{"compound": "zinc-doped Hf0.5Zr0.5O2, monoclinic P21/c polymorph, 3.12% cation-site substitution, 1.56% of O sites vacant as compensation", "system": "fully relaxed, single Zr16Hf15ZnO63 SQS", "method": "HSE", "remark": "not checked against measurements", "shortest edge of the pseudocubic cell [Å]": 5.142, "middle edge of the pseudocubic cell [Å]": 5.179, "longest edge of the pseudocubic cell [Å]": 5.313}
{"compound": "gas-phase ion-pair formation e⁻ + AlCpMe2 → AlMe2⁺ + Cp⁻ + e⁻", "method": "ωB97M-V//ωB97X-D3(BJ)", "remark": "not checked against measurements", "thermochemical threshold energy at 0 K [eV]": 7.73}
{"compound": "amorphous gallium-zinc oxide (1:1 Ga:Zn)", "system": "Zn atom (neighbours O at 1.95, 2.00 and 2.21 Å; H at 1.58 Å; nearest metal Ga at 3.11 Å; 1.58 Å from the defect) at interstitial H (charge -1; as H on metal; nearest metals Zn at 1.6 Å, Ga at 2.2 Å, Ga at 2.4 Å, Ga at 2.9 Å and Ga at 3.0 Å)", "method": "r²SCAN", "remark": "not checked against measurements; a learned potential made the glass; usually not the lowest form at this charge; without the cell's charged background, about 0.2 eV higher per unit of positive charge; with the core hole its sign may differ", "initial-state Zn 1s binding-energy shift (relative to its element's mean in the defect-free film) [eV]": 0.47, "initial-state Zn 1s binding-energy shift (relative to the same atom without the defect) [eV]": 0.09}
{"compound": "the gas-phase dissociative ionization e⁻ + SiMe3(iPr) → SiMe2(iPr)⁺ + CH3 + 2 e⁻", "method": "ωB97M-V//ωB97X-D3(BJ)", "remark": "not checked against measurements", "thermochemical threshold energy at 0 K [eV]": 9.98}
{"compound": "the reaction cyclo[CH2CH2CH2CH2CH2]* → cyclo[CH2CH2CH2CH2CH]* + H* on Rh(111)", "method": "optB88-vdW//rev-vdW-DF2", "remark": "the same calculation in rev-vdW-DF2 missed its lab check", "activation barrier from the adsorbed reactant [eV]": 0.70, "energy of the transition state relative to the gas-phase reactant [eV]": -0.02}
{"compound": "gas-phase reaction Al(CH3)3 + Si(OOH)(OSiH3)3 → Al(OOSi(OSiH3)3)(CH3)2 + CH4", "system": "second reactant: a molecular model of a hydroperoxide; surface modeled: silica", "method": "r²SCAN-D4//ωB97X-D3(BJ)", "remark": "not checked against measurements; another of the model's groups binds in the highest saddle, which may lie too low", "activation enthalpy at 298 K (from separated reactants, singlet path) [kJ/mol]": -62.8}
{"compound": "amorphous Al2O3 with 7.2 OH per nm²", "system": "Hf atom (bonded to 4 Br, and to 3 O of the surface) of intact adsorbed HfBr4, coverage 0.90 per nm²", "method": "r²SCAN ΔSCF on r²SCAN+rVV10 geometries", "remark": "not checked against measurements; one small patch, and a learned potential made the glass; the surface is metastable, as it has a lower form; a bond of the surface opens; less sure for a transition metal in a compound", "core-level Hf 4f7/2 binding-energy shift (relative to Hf bonded to 4 Br in gaseous HfBr4) [eV]": -1.77, "initial-state part of the Hf 4f7/2 shift (relative to Hf bonded to 4 Br in gaseous HfBr4) [eV]": -0.93, "final-state (screening) part of the Hf 4f7/2 shift (relative to Hf bonded to 4 Br in gaseous HfBr4) [eV]": -0.84}
{"compound": "Al", "space_group": "Fm-3m, No. 225", "system": "free-standing [111] nanowire (d = 2.1 nm), 151 atoms in one repeat length", "method": "r²SCAN", "density of states at the Fermi level [states/(eV atom)]": 0.449}
{"compound": "Ge-Si bond breaking by OH⁻(aq) in SiGe modeled as a GeH(SiH3)F-SiH3 cluster", "system": "3 additional explicit H₂O, etchant at 1 mol L⁻¹, associative reaction path", "method": "LC-ωPBE-D3(BJ)/SMD//B3LYP-D4", "remark": "this method missed its lab check; rough, as its top isn't a saddle; a lower path may exist; ωB97M-V's barriers for Ge and SiGe are far above those from measured etch rates", "Gibbs energy barrier at 25 °C (largest rise from the reactants or any minimum reached first) [kJ/mol]": 171.6, "log10 of the Eyring rate per bond in s⁻¹ (25 °C, 1 mol/L of etchant)": -17.3}
{"compound": "elementary step CH3C(C)C(CH3)CO* + O* → CH2C(C)C(CH3)CO* + OH* on Ru(10-15)", "method": "rev-vdW-DF2", "C-H distance in the transition state (breaking bond) [Å]": 1.43, "H-O distance in the transition state (forming bond) [Å]": 1.21, "magnitude of the transition state's imaginary frequency (rigid slab) [cm-1]": 1437, "net Bader charge on the adsorbate in the transition state [e]": -1.80, "zero-point correction to the forward barrier [eV]": -0.14}
{"compound": "atomic Cl adsorbed on Si-terminated tetragonal MoSi2(112) precovered with 4.8 Cl per nm²", "system": "1.24 nm² of surface per periodic cell", "method": "r²SCAN+rVV10//rev-vdW-DF2", "remark": "the same calculation in rev-vdW-DF2 missed its lab check on clean surfaces; the surface itself rearranges; the layer rearranges into a higher form than its reference, and a lower one may exist", "adsorption energy (negative if bound) [eV]": -3.27, "change in adsorption energy from the clean surface (positive if weaker) [eV]": 0.61}
{"compound": "amorphous SiO2 with 4.1 OH per nm²", "system": "inhibitor layer of hexanethiol (bound by HexSH + OH* → C6H13S* + H2O), 1.45 nm² cell", "method": "rev-vdW-DF2//r²SCAN+rVV10", "remark": "r2SCAN+rVV10 missed its lab check on layers' densities and losses; one patch of a glass that a learned potential made; the full layer is unfavourable at 200 °C and 100 Pa; the slab has a lower form; this layer may not form", "reaction energy per added molecule (from 2.8 to 3.4 per nm²) [eV]": 0.33, "reaction energy per added molecule (from 3.4 to 4.1 per nm²) [eV]": 0.94}